Calculated properties

* AlScY<sub>6</sub>N<sub>8</sub> (C2/m): mBJ (remark: doubtful) m<sub>e</sub>* 0.32 m_0
* Mo<sub>4</sub>SSe<sub>7</sub> (P3m1), -0.5% biaxial strain parallel to (0001): LDA m<sub>e</sub>* 0.57 m_0
* Fe<sub>3</sub>InO<sub>6</sub> (R3): LDA (remark: doubtful) m<sub>e</sub>* 3.46 m_0
* Hf<sub>3</sub>SnO<sub>8</sub> (P3m1), -3% biaxial strain parallel to (10-10): PBE m<sub>e</sub>* 1.00 m_0